First-principles data

- bare W(110) substrate, ordered monolayer of C6H6O (R-OH → RO* + ½ H2, R = phenyl), 3.54 molecules per nm², 1 per cell: rev-vdW-DF2 (remark: this kind of calculation missed its lab check; such changes were mostly too negative) work function difference (coated minus uncoated) -1.13 eV